DFT results

MoSe$_2$, 2D sheet, uniaxial strain ε$_{xx}$ = -0.5%, x ∥ shortest lattice vector by PBE => lowest ω$_{opt}$(Γ) (< 0 if imaginary) 162.3 cm^-1
AsLiMg in Pnma by PBEsol => lowest ω$_{opt}$(Γ) (< 0 if imaginary) 93.41 cm^-1
Cu$_2$GeMg$_2$O$_8$Si in Imm2 by MACE-MPA-0 (machine-learned potential) => lowest ω$_{opt}$(Γ) (< 0 if imaginary) 96.55 cm^-1
BiKO$_4$Ti in P4/nmm by MACE-MPA-0 (machine-learned potential) => lowest ω$_{opt}$(Γ) (< 0 if imaginary) -147.6 cm^-1
CsCl-type AlFe, (001) plane strained biaxially by +2.4% by r2SCAN (remark: doubtful) => lowest ω$_{opt}$(Γ) (< 0 if imaginary) 332.6 cm^-1
NiPt$_3$Si$_4$ in Pm by MACE-MPA-0 (machine-learned potential) => lowest ω$_{opt}$(Γ) (< 0 if imaginary) 47.24 cm^-1
InN, (11$\bar{2}$0) plane strained biaxially by -2.25% by PBEsol => lowest ω$_{opt}$(Γ) (< 0 if imaginary) 80.89 cm^-1
ordered InSe$_{0.5}$S$_{0.5}$ in P$\bar{6}$m2 by LDA => lowest ω$_{opt}$(Γ) (< 0 if imaginary) 18.67 cm^-1
Ti2Pd2AlP in R3m by PET-OMat-S (machine-learned potential) => lowest ω$_{opt}$(Γ) (< 0 if imaginary) 94.54 cm^-1
Li$_2$NbO$_6$V in R$\bar{3}$ by PET-OMAD-S (machine-learned potential) => lowest ω$_{opt}$(Γ) (< 0 if imaginary) -306.3 cm^-1
LiPTe2 in R3m by PET-MAD-S 1.6 (machine-learned potential) => lowest ω$_{opt}$(Γ) (< 0 if imaginary) 38.53 cm^-1
AlCl3, nanosheet, -2% biaxial strain in its plane by PBEsol => lowest ω$_{opt}$(Γ) (< 0 if imaginary) 114.3 cm^-1
Pb$_4$SSe$_2$Te in Pmmm by LDA => lowest ω$_{opt}$(Γ) (< 0 if imaginary) -52.84 cm^-1
lonsdaleite (C) in P63/mmc by r2SCAN => lowest ω$_{opt}$(Γ) (< 0 if imaginary) 540.2 cm^-1
CuO$_6$W$_2$ in Fm$\bar{3}$m by PET-OMAD-S (machine-learned potential) => lowest ω$_{opt}$(Γ) (< 0 if imaginary) -163.1 cm^-1
AlB$_2$InN$_4$ in P3m1 by PET-OMat-S (machine-learned potential) => lowest ω$_{opt}$(Γ) (< 0 if imaginary) 46.39 cm^-1
ordered InTe$_{0.5}$Se$_{0.5}$ in R3m by PBE+D3(BJ) => lowest ω$_{opt}$(Γ) (< 0 if imaginary) 34.33 cm^-1
ordered Mg$_{0.5}$Zn$_{0.5}$O in Pmc2$_1$, uniaxially strained by +3% along [100], zero transverse strain by r2SCAN => lowest ω$_{opt}$(Γ) (< 0 if imaginary) 105.3 cm^-1, mean clamped-ion dielectric constant 3.424, isotropically averaged refractive index n(λ → ∞) 1.850
LiAg3Cl4 in P-43m by GFN1-xTB (tight binding) => lowest ω$_{opt}$(Γ) (< 0 if imaginary) 39.15 cm^-1
WRuO4 in P-421m by PET-OMat-S (machine-learned potential) => lowest ω$_{opt}$(Γ) (< 0 if imaginary) 162.2 cm^-1
ZnGeN2 in P3m1, +1.6% uniaxial strain along [11-20] by PBE => lowest ω$_{opt}$(Γ) (< 0 if imaginary) 118.3 cm^-1
Fe4Co3Pd in P4/mmm by MACE-MPA-0 (machine-learned potential) => lowest ω$_{opt}$(Γ) (< 0 if imaginary) 86.59 cm^-1
BeHg$_3$O$_4$ in I$\bar{4}$2m by PET-OMat-S (machine-learned potential) => lowest ω$_{opt}$(Γ) (< 0 if imaginary) 30.74 cm^-1
Mo$_2$Si$_6$W in C222 by PBEsol => lowest ω$_{opt}$(Γ) (< 0 if imaginary) 170.2 cm^-1
In6PAs5 in P3m1, +2.4% biaxial strain in the (0001) plane, other dimensions held by r2SCAN => lowest ω$_{opt}$(Γ) (< 0 if imaginary) 29.65 cm^-1
ordered Ge$_{0.5}$Si$_{0.5}$O$_2$ in Cmmm, (001) plane strained biaxially by +2% by PBEsol => lowest ω$_{opt}$(Γ) (< 0 if imaginary) 186.4 cm^-1, mean clamped-ion dielectric constant 3.937
InSe in I4/mcm by LDA => lowest ω$_{opt}$(Γ) (< 0 if imaginary) -72.31 cm^-1
As$_2$PbSn in R3m by PBE => lowest ω$_{opt}$(Γ) (< 0 if imaginary) 16.42 cm^-1
SrTiO3 in Imma, -0.8% biaxial strain in the (001) plane by PBE => lowest ω$_{opt}$(Γ) (< 0 if imaginary) -121.7 cm^-1, mean clamped-ion dielectric constant 6.333, isotropically averaged refractive index n(λ → ∞) 2.517; vs observed: unstrained SrTiO3 (Pm-3m): electronic permittivity 6.1 (from refractive index squared), refractive index 2.2907 (at 1400 nm)
rutile O$_2$Sn in P4$_2$/mnm, (110) plane strained biaxially by +2.4% by PET-MAD-S 1.6 (machine-learned potential) => lowest ω$_{opt}$(Γ) (< 0 if imaginary) 133.5 cm^-1
ordered TaSi$_{0.5}$Ge$_{0.5}$ in Pmm2 by PBE => lowest ω$_{opt}$(Γ) (< 0 if imaginary) 122.0 cm^-1
PtTe, 2D sheet by PBEsol => lowest ω$_{opt}$(Γ) (< 0 if imaginary) 90.11 cm^-1